Computed values

According to PBEsol on r2SCAN geometries, substitutional Sn on the Ni site in amorphous Ni55W45 (sample mean, one value per site) (remark: not checked against measurements; a learned potential made the glass; some hops end in hardly any well; only 1 site gave a value; sites were chosen for an easy hop of the host's atom) has an energy barrier for hopping into an adjacent Ni vacancy of 1.48 eV. According to r2SCAN on r2SCAN+rVV10 geometries, a C atom (bonded to H, O and 2 C) of intact adsorbed iPrOH on Al(111) (clean surface) (at a coverage of 0.91/nm²) has an initial-state Bader charge of C (no core hole) of 0.41 e. At the r2SCAN-D4/SMD//B3LYP-D4 with no outer waters level, the conversion of aqueous [Ce(C5H7O2)(H2O)7]²⁺ to [Ce(C5H7O2)2(H2O)4]⁺ with uptake of one C5H7O2⁻ and loss of 3 H2O (ligand, in any protonation state: acetylacetonate) (remark: the same calculation in ωB97M-V/SMD missed its lab check; the method's mean absolute error on like measurements is 10.1 log units; Ce's f orbital was held fixed, which can move it by several kJ/mol) shows a lg K for complex formation at 25 °C of 10.8. At the r²SCAN level, a Ge vacancy near the interface of pseudomorphic Si0.5Ge0.5 on Si(001) (7.7 Å into the Si0.5Ge0.5 from interface 1, at a site bonded to 3 Ge + 1 Si, Fermi level at the VBM of Si0.5Ge0.5, against Ge) (remark: one site in one model; the defect moves or rebonds away from this site; not checked against measurements) shows a ΔHf (q = -2) of 3.08 eV. According to r2SCAN+rVV10, a single Pt adatom on clean InAs(110) (remark: this method missed its lab check on metal adatoms; one such structure, met by chance) has an adsorption energy referenced to the free atom, for the incorporated or reconstructed state of -5.214 eV. According to PBEsol on HSE06 geometries, a complex of nitrogen substituting for oxygen and an yttrium vacancy (N_O–V_Y) in cubic yttrium oxide in No. 206 (charge -3, spin 1/2, on the Y site with 6 O at a mean 2.28 Å, about C1 symmetry, nucleus: N with 3 Y at 2.22 to 2.31 Å, part of the defect and with the most spin) has an isotropic hyperfine parameter A_iso of ¹⁴N of 14.8 MHz, a ¹⁴N anisotropic hyperfine constant b (A∥ = a + 2b) of 33.8 MHz, a ¹⁴N nuclear quadrupole coupling constant of 6.49 MHz and an integrated spin magnetization in the atom's Voronoi volume of 0.857 electrons. At the r2SCAN+rVV10 level, the reaction SiHCl3(g) → SiCl3* + H* (dissociative adsorption; SiCl3 goes to the Sn atom and H to the Ge atom) at the two atoms of one dimer (bare Ge and bare Sn) on 2×1-reconstructed clean Ge(001) (slab model with a 2.56 nm² lateral cell) (remark: this method missed its lab check on barriers) shows a barrier height referenced to the adsorbed state of 0.81 eV, a transition state energy with respect to the isolated reactants of 0.37 eV, a backward reaction barrier of 1.76 eV and an overall kinetic barrier (largest cumulative energy climb between any state and a later one) of 0.81 eV. According to r2SCAN+rVV10, the etch step (*Ge)2(*GeH)Ge(OH) + HF(g) + H2O(g) → (*Ge)2GeF(OH) + *GeH2 + H2O(g) (HF breaking the Ge-Ge dimer bond, with H2O as the proton's relay) on (2×1)-reconstructed Ge(100) surface with one OH/H pair on every dimer and all OH on the same side of the row (at the Ge initially bonded to O at 1.80 Å and to Ge at 2.44, 2.45 and 2.51 Å, breaking its 2.51 Å bond, 1.28 nm² cell) has a Ge-F distance at the transition state (a bond that the reaction forms) of 2.17 Å, a O-H distance at the transition state (a bond that the reaction forms) of 1.39 Å, a Ge-H distance at the transition state (a bond that the reaction forms) of 2.30 Å, a fluorine–hydrogen separation in the transition state for the bond that breaks of 1.02 angstrom, an oxygen–hydrogen separation in the transition state for the bond that breaks of 1.00 angstrom and a TS bond distance of the Ge–Ge bond cleaved in the reaction of 3.49 angstrom. At the HSE06 on r2SCAN geometries level, a Zn atom (bonded to 5 O; 3.54 Å from the defect) at interstitial H (charge -1; as H on metal; nearest metals In at 1.9 Å, In at 1.9 Å, In at 3.2 Å, In at 3.2 Å and In at 3.5 Å) in amorphous indium-zinc oxide (5:1 In:Zn) (remark: such values missed their lab check; a learned potential made the glass; usually not the lowest form at this charge; includes a lasting rearrangement of the glass) shows a zinc-67 quadrupolar coupling C_Q of -25.5 MHz. According to rev-vdW-DF2 on r2SCAN+rVV10 geometries, the reaction Si-N + HCl → Si-Cl + H-N of one molecule with one Si-N bond in amorphous Hf2Si2O5N2 (lowest found in a search over such bonds) (remark: barely checked against measurements; a learned potential made the glass; probably about 0.2 eV too low, to judge by coupled cluster on molecules; the search is unsure in glasses with a metal; the molecule may have easier ways to react; the attacked bond doesn't fully break) has an energy of the activated complex relative to the free gas and the bare glass of 0.90 eV. At the r²SCAN level, a complex of nitrogen substituting for oxygen and tin substituting for hafnium (N_O–Sn_Hf) in monoclinic hafnium oxide in No. 14 (q = +1, 3-fold coordinated O site, host O–Hf bond lengths 2.04–2.14 Å) (remark: such values missed their lab check) shows an initial-state shift in O 1s core-electron binding energy (ΔCEBE) from its perfect-crystal value, for a single atom 4.4 Å from the defect center of 0.31 eV and an initial-state shift in O 1s core-electron binding energy (ΔCEBE) from its perfect-crystal value, for a single atom 4.9 Å from the defect center of 0.39 eV. According to r2SCAN+rVV10, P21/c Hf0.5Zr0.5O2 co-doped with 12.5% Gd and 6.25% Si on the cation sublattice, charge-compensated by vacancies on 3.12% of O sites (zero pressure, one Hf13Zr13Gd4Si2O62 SQS) (remark: not checked against measurements) has a Hill bulk modulus, BH of 150 GPa and an arithmetic mean of the Voigt and Reuss shear moduli of 81 GPa. At the HSE level, a complex of an oxygen vacancy and the hydrogen interstitial (V_O–H_i) in θ-alumina in No. 12 (charge 0, spin 1/2, on the O site with 3 Al at a mean 1.79 Å, about Cs symmetry, nucleus: Al with 6 O at 1.85 to 2.00 Å, 3.25 Å from the atom with the most spin, mean of 2 alike) (remark: this charge is never the stable one; the isotropic part lacks core polarization) shows a smallest-magnitude principal value of the ²⁷Al hyperfine tensor of 16.1 MHz, an aluminum-27 A-tensor principal value ranked second by magnitude of 16.1 MHz and an aluminum-27 A-tensor principal value with the largest magnitude of 19.6 MHz. According to PBEsol ΔSCF on r2SCAN+rVV10 geometries, an O atom (in C6H19N3OTa; bonded to H and Ta, and to 2 La of the surface; donating an H bond to O) of the adsorbed product of the step O-Ta(NMe2)4* + H2O → O-Ta(NMe2)3(OH)* + HNMe2 (earlier: Ta(NMe2)5 binds at O-H and loses NMe2 as HNMe2) on hydroxylated hexagonal La2O3(0001) (10.0 OH/nm²) (at a coverage of 0.83/nm²) (remark: its lab check passed, but had no case like this; one of several forms of this termination; the surface is metastable, as it has a lower form; the substrate's O line converged slowly; the product may have lower forms; a little less sure, as it converged slowly) has an O 1s chemical shift referenced to the substrate's own O 1s line of 2.33 eV. According to PBEsol on HSE06 geometries, a complex of boron substituting for silicon and the sodium interstitial (B_Si–Na_i) in α-quartz silica in No. 154 (charge -1, spin 1/2, about C1 symmetry, nucleus: O with 2 Si at 1.60 to 1.75 Å and 1 Na at 2.23 Å, 1.75 Å from the atom with the most spin) (remark: this charge is never the stable one) has an a_iso(¹⁷O) of -159 MHz, an electron–nuclear dipolar coupling constant T for ¹⁷O (A∥ = A_iso + 2T) of -13.7 MHz, a ¹⁷O NQCC of -4.53 MHz and an integrated spin magnetization in the atom's Voronoi volume of 0.122 electrons. According to r²SCAN, NbAl3 (niobium trialuminide) in No. 139 (D0₂₂ structure, equibiaxial tension in (100), normal direction relaxed) (remark: past the first instability in r2SCAN) has a ΔV/V0 at 10% biaxial strain of 13.2 %, a ΔV/V0 at 11% biaxial strain of 14.1 %, a ΔV/V0 at 12% biaxial strain of 14.4 % and a ΔV/V0 at 14% biaxial strain of 6.8 %. According to r2SCAN ΔSCF on HSE06+D3(BJ) geometries, an S atom (bonded to 3 Mo at 2.37 to 2.38 Å; 2.8 Å from the defect's centre; 1.5 Å into the monolayer MoS2 from the interface) at an S vacancy with added 2 F (charge -1; spin moment 1 μB; 0.7 Å into the monolayer MoS2 from the interface) in a stack of amorphous SiO2 on monolayer MoS2 (remark: atoms' shifts narrowly missed their lab check; one small model of the interface; the mean of any spin-split line; includes a wider rearrangement of the stack; atoms move off their sites) has a S 2p chemical shift relative to the same atom in the absence of the defect of -0.33 eV. At the r²SCAN level, a Zn atom (bonded to 3 O; to 4 O without the defect; 2.72 Å from the defect) at an O vacancy (charge +2; the missing O was bonded to 2 In and 2 Zn; nearest metals In at 2.3 Å, In at 2.6 Å, Zn at 2.7 Å, Zn at 3.0 Å and Zn at 3.1 Å) in a-InGaZnO (In:Ga:Zn = 2:1:3) (remark: such values missed their lab check; a learned potential made the glass) shows a zinc-67 quadrupolar coupling C_Q of 50.0 MHz and an electric field gradient asymmetry parameter of 0.25. According to r2SCAN+rVV10, MoO2Cl2 adsorbed on bare diamond(100), with symmetric dimers (2×1) (coverage 0.99 per nm², intact) (remark: this method missed its lab check; partly dissociated, with a bond stretched by over 18%) has an Ead (negative values indicate attraction to the surface) of -2.93 eV. According to LDA, a bilayer of H-MoSeTe (Se-Mo-Te from the bottom) in AbA AbA stacking (registry given bottom first, anions in caps) (remark: not checked against measurements) has an energy measured from that of the AbA BcB registry of 89.51 meV per unit cell, an interlayer spacing d (between the facing atomic planes) of 3.954 angstrom and a potential step (top vacuum minus bottom vacuum) of 1290.2 mV. At the RPBE//rev-vdW-DF2 level, the reaction Si3H8* → SiH3SiH2SiH2* + H* on Si-terminated CoSi2(111) precovered with 2.7 Me-amd per nm² (1.49 nm² cell, Me-amd: N,N'-dimethylacetamidinate) (remark: the layer rearranges into a lower form than its reference; the layer has a lower arrangement that the search missed) shows a reverse barrier referenced to the products adsorbed separately of 2.00 eV. According to r²SCAN, an O atom (bonded to 1 In and 2 Ga at 1.87 to 2.08 Å) in amorphous In-Ga oxide (In:Ga = 1:2) (defect-free, quenched sample 6) (remark: such values missed their lab check; a learned potential made the glass) has a ¹⁷O C_Q of 5.60 MHz and an electric field gradient asymmetry parameter of 0.25. According to DD-PBE0 on HSE06 geometries, In on Si's site next to Te on Si's site in diamond cubic Si in Fd-3m (charge 0, spin 1/2, about C3v symmetry, nucleus: Si with 4 Si at 2.36 Å, 4.48 Å from the atom with the most spin, mean of 3 alike) (remark: the cell is far too small for this state; the isotropic part lacks core polarization) has an isotropic ²⁹Si hyperfine parameter A_iso of -21.9 MHz and an axial spin-dipolar term b of the ²⁹Si A-tensor (A∥ = a_iso + 2b) of 0.04 MHz. According to harmonic transition-state theory on r2SCAN+rVV10//rev-vdW-DF2, hydrogen loss from adsorbed CH3N (CH3N* → CH2N* + H*) on the Ni/Si-terminated NiSi(010) slab with bulk axes b < a < c (remark: the same calculation in rev-vdW-DF2 missed its lab check on barriers; the barrier may be too low, as DFT didn't follow the whole path) has a 200 °C forward rate constant, log10(k/s⁻¹) of 0.2, a 300 °C forward rate constant, log10(k/s⁻¹) of 2.4, a 400 °C forward rate constant, log10(k/s⁻¹) of 3.9 and a log10 of the reverse rate constant in s⁻¹ at 300 °C, per site at unit coverages of 5.0.